We ran PBE+D3 on Sb3AsO6 (P21, no. 4) (remark: doubtful: it includes the strain energy of another functional's geometry) and found that its As2O3–Sb2O3 mixing energy (P21/c endmembers as reference) is -4.475 meV per atom.